First-principles data

Q: What does r2SCAN+rVV10 give for a Cd(0001)/Ni2Si(100) stack?
A: The separation work is 2.03 J/m², the work of adhesion W_ad (at most 2γ_metal) is 0.92 J/m², the contact angle is 0 deg and the metal–substrate distance is 1.80 Å.